First-principles data

isolated Sc⁰–In⁰ atom pair, lowest state found, φ defined by V(r) = (Z_1Z_2e²/4πε_0r)φ(r) | scalar-relativistic r²SCAN (remark: not checked against measurements) | screening function Φ(R = 2.2 Å) 7.33e-05 | screening function Φ(R = 2.4 Å) -0.000111 | screening function Φ(R = 2.6 Å) -0.000215
amorphous Al2O3 surface with an OH density of 7.2 nm⁻², reaction OH* + benzotriazole → C6H4N3* + H2O, 1.11 nm² supercell, gas pressure 10 Pa | transition-state theory on optB88-vdW//r²SCAN+rVV10 (remark: r2SCAN+rVV10 missed its lab check on sticking probabilities; a higher saddle may lie on the way; includes a surface proton's move; one patch of a glass that a learned potential made; other bonds change too; the slab has a lower form) | log10 of the site-normalised net rate (s⁻¹) at 150 °C, parallel reactions not considered 0.7 | log10 of the site-normalised net rate (s⁻¹) at 250 °C, parallel reactions not considered 3.2 | log10 of the site-normalised net rate (s⁻¹) at 350 °C, parallel reactions not considered 3.2 | log10 of the site-normalised net rate (s⁻¹) at 450 °C, parallel reactions not considered 3.0
monoclinic ordered Sc0.125Al0.875N (Cm, #8), Ta interstitial (Ta_i), chemically ordered alloy | r²SCAN | nearest-neighbour Ta–N distance, charge state +5 1.90 angstrom | nearest-neighbour Ta–N distance, charge state +4 1.98 angstrom | nearest-neighbour Ta–N distance, charge state +3 2.08 angstrom | nearest-neighbour Ta–N distance, charge state 0 2.26 angstrom | nearest-neighbour Ta–N distance, charge state -2 2.12 angstrom
Sb monomer on bare TiN(100) | transition-state theory on RPBE with r²SCAN+rVV10's prefactor (remark: the same calculation in r2SCAN+rVV10 missed its lab check on barriers; the program warned about an electronic state) | rate constant k_hop(25 °C) per path, easiest direction 5.3 s⁻¹ | rate constant k_hop(100 °C) per path, easiest direction 1200 s⁻¹ | rate constant k_hop(250 °C) per path, easiest direction 560000 s⁻¹ | rate constant k_hop(400 °C) per path, easiest direction 1.7e+07 s⁻¹
Co monomer on bare NiAl(110), unreacted adsorbed state | r²SCAN+rVV10 (remark: this method missed its lab check) | adsorption energy relative to the isolated gas-phase atom (positive = exothermic) 3.65 eV
3C-carborundum (F-43m, #216), Cl substitutional on C (Cl_C), charge state +3 | r²SCAN + T-matrix (remark: not checked against measurements; the defect's scattering is probably a little low; a weak resonance can come from the cell's size) | resonant frequency of phonon–defect scattering 6.6 THz
chlorine-terminated silicon (111) surface (one Cl per topmost atom) after replacing 7.8 chlorine atoms per square nanometer with fluorine, recoil ejection of SiF from the surface, recoil: 7.584 eV to whole SiF, direction: outward normal, Si-Si bonds to surface: 3, depth of group's Si below highest atom: 1.61 Å, cell: 1.15 nm², temperature: 0 K, one trajectory | r²SCAN molecular dynamics | potential energy gain after 118.43 fs 6.23 eV
hydroxylated α-cristobalite SiO2(101) with 4.9 single silanols per nm², reaction O-Ru(C5H5)* + H2 → O-RuH* + CpH (co-reactant's ligand exchange; following O-H* + RuCp2 → O-Ru(C5H5)* + CpH; the grafted Ru is bonded to one O and one OH of the surface), lateral cell area of 1.63 nm² | RPBE//r²SCAN+rVV10 (remark: r2SCAN+rVV10 missed its lab check on barriers; a spin crossing wasn't calculated) | activation barrier relative to the adsorbed state 1.22 eV | TS energy vs. separated reactants 1.17 eV | barrier for the back reaction of the adsorbed products 0.98 eV | energetic span of the reaction path, desorption included (largest rise from any state to a later one) 2.52 eV